CaNbB4 (P6/mmm), point defect F(i) by r²SCAN -> binding energy of one added F atom 1.44 eV, volume that one added F atom takes up 11.9 Å³, change of the cell's net moment with one F atom added 0.00 μB
ordered InAs0.75P0.25 (P-43m), point defect F(i) by r²SCAN (remark: may include the filling of a band) -> binding energy of one added F atom 2.36 eV
CrB-type ScSi (Cmcm), point defect F(i) by r²SCAN -> binding energy of one added F atom 3.46 eV, volume that one added F atom takes up 7.6 Å³, change of the cell's net moment with one F atom added 0.00 μB
SrRh2B2 (Fddd), point defect F(i) by r²SCAN -> binding energy of one added F atom 1.93 eV, volume that one added F atom takes up 7.3 Å³, change of the cell's net moment with one F atom added 0.00 μB
Ga2Ti5N3 (R-3m), point defect F(i) by r²SCAN -> binding energy of one added F atom 2.07 eV, volume that one added F atom takes up 7.2 Å³, change of the cell's net moment with one F atom added 0.00 μB
L12 Cu3Al (Pm-3m), interstitial F by r²SCAN -> binding energy of one added F atom 0.57 eV, volume that one added F atom takes up 16.0 Å³, change of the cell's net moment with one F atom added 0.00 μB
Ti6N (P-31m), interstitial F by r²SCAN -> binding energy of one added F atom 4.17 eV, volume that one added F atom takes up 3.6 Å³, change of the cell's net moment with one F atom added 0.00 μB
pyrochlore Lu2Ru2O7, point defect F(i) by r²SCAN -> binding energy of one added F atom 0.91 eV, volume that one added F atom takes up 8.5 Å³, change of the cell's net moment with one F atom added 1 μB
YZr5N4 (C2/m), point defect F(i) by r²SCAN -> binding energy of one added F atom 3.85 eV, volume that one added F atom takes up 1.5 Å³, change of the cell's net moment with one F atom added 0.00 μB
ScWN3 (R3c), point defect F(i) by r²SCAN (remark: with one N atom pushed out of its site, may include the filling of a band, with the framework broken) -> binding energy of one added F atom 1.27 eV
NbRhP (Pnma), point defect F(i) by r²SCAN -> binding energy of one added F atom -0.23 eV, volume that one added F atom takes up 14.2 Å³, change of the cell's net moment with one F atom added 0.00 μB
Ti3Cu2 (I4/mmm), point defect F(i) by revTPSS -> binding energy of one added F atom 3.44 eV, volume that one added F atom takes up 6.7 Å³, change of the cell's net moment with one F atom added 0.00 μB
Hf2NbC2 (C2/c), interstitial F by r²SCAN -> binding energy of one added F atom 3.81 eV, volume that one added F atom takes up 3.1 Å³, change of the cell's net moment with one F atom added 0.00 μB
Ni6SiB2 (Immm), interstitial F by r²SCAN -> binding energy of one added F atom -0.93 eV, volume that one added F atom takes up 12.1 Å³, change of the cell's net moment with one F atom added 0.00 μB
Fe7InN2 (Fm-3m), interstitial F by r²SCAN (remark: with a doubt in its output) -> binding energy of one added F atom 1.92 eV
ordered Ga0.5Al1.5O3 (R-3), point defect F(i) by r²SCAN (remark: with the framework broken) -> binding energy of one added F atom -2.82 eV
τ4-FeAl3Si2 (Pbcn), point defect F(i) by r²SCAN -> binding energy of one added F atom 2.75 eV, volume that one added F atom takes up 10.7 Å³, change of the cell's net moment with one F atom added 0.00 μB
In2Se2S (I41md), interstitial F by r²SCAN (remark: may include the filling of a band) -> binding energy of one added F atom 2.07 eV
CoCN2 (P6_3/mmc), point defect F(i) by r²SCAN -> binding energy of one added F atom 0.37 eV, volume that one added F atom takes up 14.4 Å³, change of the cell's net moment with one F atom added 1 μB
ordered In0.125Ga0.875Sb (F-43m), point defect F(i) by r²SCAN+rVV10 -> binding energy of one added F atom 2.45 eV, volume that one added F atom takes up 1.7 Å³, change of the cell's net moment with one F atom added 0.00 μB
Y5Si3 (P63/mcm), interstitial F by r²SCAN -> binding energy of one added F atom 5.63 eV, volume that one added F atom takes up -4.4 Å³, change of the cell's net moment with one F atom added 0.00 μB
Cu7Ag (Fm-3m), point defect F(i) by r²SCAN -> binding energy of one added F atom 0.85 eV, volume that one added F atom takes up 15.3 Å³, change of the cell's net moment with one F atom added 0.00 μB
Ta3Ga2N (P4132), interstitial F by GGA-PBEsol -> binding energy of one added F atom 0.24 eV, volume that one added F atom takes up 11.0 Å³, change of the cell's net moment with one F atom added 0.00 μB
Tb4Pb2C (I4/mmm), point defect F(i) by r²SCAN (remark: 4f moments left out) -> binding energy of one added F atom 4.04 eV, volume that one added F atom takes up 9.1 Å³, change of the cell's net moment with one F atom added 0.00 μB